Crystal	Space group	Theory	CIELAB lightness L*	CIE a*	CIELAB b* (+ yellow, − blue)	CIELAB chroma C*
Ti2MnNiPt2Al2	P-4m2	r2SCAN meta-GGA	77	0.00	-2	2